Computed values

PBE+D3(BJ) gives a nanosheet of HfTaSe<sub>4</sub> in P2/m, No. 10 (1L) an energy of cleavage of 0.53 J/m^2. r²SCAN gives a nanosheet of CrBr<sub>3</sub> an E<sub>vac</sub> − E<sub>CBM</sub> of 4.55 eV.